Simulation summary

monoclinic Ga$_2$O$_3$, C-for-O substitution adjacent to a Si-for-Ga substitution, charge 0, spin 1/2, on the Ga site with 4 O at a mean 1.84 Å and the O site with 3 Ga at a mean 1.87 Å, about C1 symmetry, nucleus: Ga with 3 O at 1.86 to 1.91 Å and 1 C at 1.89 Å, 1.89 Å from the atom with the most spin by DD-PBE0 on HSE06 geometries (remark: the isotropic part lacks core polarization) → ⁶⁹Ga isotropic hyperfine coupling -179 MHz, axial hyperfine coupling constant b of ⁶⁹Ga (with A∥ = a + 2b) 5.60 MHz
rhombohedral perovskite AlLaO$_3$, Ca-for-La substitution adjacent to a Hf-for-Al substitution, charge state 0 by r²SCAN (remark: such values missed their lab check) → initial-state ΔE$_B$(O 1s) w.r.t. perfect crystal (one atom at r = 3.2 Å from defect center, higher-valued of 2 site types at this r) 0.36 eV, initial-state ΔE$_B$(O 1s), defective minus perfect crystal, for a single atom 3.3 Å from the defect centre (lower signed value of 2 site types there) -0.16 eV, initial-state ΔE$_B$(O 1s) w.r.t. perfect crystal (one atom at r = 3.3 Å from defect center, higher-valued of 2 site types at this r) 0.36 eV, O 1s XPS binding energy shift from the pristine host (initial-state approximation, one atom 3.4 Å away from the defect center) 0.32 eV, O 1s XPS binding energy shift from the pristine host (initial-state approximation, one atom 3.9 Å away from the defect center) -0.14 eV, O 1s XPS binding energy shift from the pristine host (initial-state approximation, one atom 4.0 Å away from the defect center) -0.08 eV
Sb$_2$Te$_3$, primary knock-on antimony atom, tetradymite structure, PKA bonded to 6 Te, 140-atom supercell at 0 K, r2SCAN+rVV10 lattice, recoil along [-1 0.13 0.87 0.07], 18° from the nearest bond direction, impact parameter 0.9 Å with the Te atom 2.8 Å ahead, single trajectory at 32.6 eV recoil energy by r²SCAN molecular dynamics → PKA kinetic energy at t = 76.83 fs 3.04 eV, PKA kinetic energy at t = 114.05 fs 0.44 eV, PKA kinetic energy at t = 171.54 fs 0.12 eV, PKA kinetic energy at t = 257.06 fs 0.36 eV, PKA kinetic energy at t = 384.06 fs 0.65 eV, PKA kinetic energy at t = 579.06 fs 0.28 eV
bare α-quartz SiO2(0001), closed by siloxane bridges, band of the N-C stretch of CH2 bonded to C and N (mixed with the antisymmetric Si-N stretch of N bonded to two C and two Si; the 3rd highest in wavenumber of 3 such; one mode per cell) at the reacting site after the step Hf(NEtMe)4 → Hf(NEtMe)3* + NEtMe*, 1.4 nm² cell by r²SCAN+rVV10 (remark: the product may have lower forms) → average length of the bonds undergoing the stretching vibration 1.563 Å, longitudinal Cartesian force constant between the bonded atoms 6.3 eV/Å²
In at a Σ = 13 (510)[001] symmetric tilt GB in body-centred cubic Mo, 0.76 nm² per solute atom by r²SCAN (remark: this method missed its lab check) → E$_{seg}$,min (from a bulk Mo substitutional site, negative if bound) -1.31 eV
acetic acid adsorbed on hydroxylated monoclinic ZrO2(001), with 7.5 bridging OH per nm², coverage 0.93 per nm², intact by r²SCAN+rVV10 (remark: not checked against measurements; at best metastable, as a reacted form is lower in r2SCAN+rVV10) → E$_{slab}$+ads − E$_{slab}$ − E$_{ads}$,free -1.35 eV
Zr [No. 194], Ir substituting for Zr at an ⟨a⟩-type edge dislocation on the prismatic plane, dislocation with 1/3⟨11-20⟩ Burgers vector on the (1$\bar{1}$00) slip plane, line sense along [0001], supercell length 10.2 Å per defect along the line by RPBE on PBEsol geometries (remark: the same calculation in r2SCAN missed its lab check in other metals) → binding energy to the dislocation (positive = attractive) 1.37 eV
luzonite Ga$_{0.75}$Al$_{0.25}$As, Rh-for-Al substitution, alloy with an ordered atomic arrangement by DD-RSH-CAM (remark: less sure for a partly filled d or f shell; a charge may not be stable) → charge-state transition level (−/2−) referenced to the VBM 1.71 eV, charge-state transition level (−/2−) under the CBM 0.18 eV